Simulation summary

* NiRh2Al5 (Pmm2): PW91 average DOS within approximately ±0.2 eV of the Fermi level 0.391 states/eV per atom
* Cs2FeCl4 (cesium iron chloride) (I4/mmm): SevenNet-l3i5 (machine-learned potential) Hill shear modulus 4.83 GPa, isotropic Young's modulus in the Voigt–Reuss–Hill (VRH) scheme 13.27 GPa, single-crystal elastic constant C11 32.16 GPa, single-crystal elastic constant C12 9.67 GPa, single-crystal elastic constant C13 10.35 GPa, single-crystal elastic constant C33 31.67 GPa